{"formula": "copper (Cu)", "sg": "Fm-3m, cubic", "case": "Al solute atom at the (111) surface, unreconstructed, with the B step (close-packed, with a triangular microfacet), on the vicinal (332) surface with terraces 11.7 Å wide, one Al per 7.6 Å of step", "xc": "RPBE on rescaled PBEsol geometries", "remark": "not checked against measurements; sensitive to the k-mesh; the binding is too near zero to tell its sign", "binding energy to the step (from its best terrace site to its best step site, positive if it gathers at steps) [eV]": -0.03, "change in the step energy per length (on moving the Al from the terrace to the step) [meV/Å]": 4, "log10 of the ratio of its best step site's occupancy to its best terrace site's (dilute Boltzmann estimate at 25 °C)": -0.5, "log10 of the ratio of its best step site's occupancy to its best terrace site's (dilute Boltzmann estimate at 200 °C)": -0.3, "log10 of the ratio of its best step site's occupancy to its best terrace site's (dilute Boltzmann estimate at 400 °C)": -0.2}